Calculated properties

At the r2SCAN level, Ti₅Sn [P2₁/m, no. 11] shows a net magnetic moment μ of 0.00 μ_B/atom.